Simulation summary

r²SCAN gives tetragonal Pd4CaSi2 in P42/mnm, #136 a ρ × λ (worst axis) of 14.4 ×10⁻¹⁶ Ω m².
r²SCAN gives monoclinic BiNb2Ti6 in P21/m, #11 a largest spin magnetic moment in an atom-centered sphere of 0.95 μ_B.